First-principles data

Crystal  Space group  Functional  Electron conductivity σ_n at 600 K (10¹⁹ electrons/cm³, AMSET) [S/cm]  μ_e (n = 10¹⁹ cm⁻³, 600 K, AMSET) [cm²/Vs]
ZnHgTe₂  P4̄m2, no. 115  AMSET without the carriers' screening of phonons (r²SCAN's bands fitted to HSE06's, with spin-orbit coupling)  405  253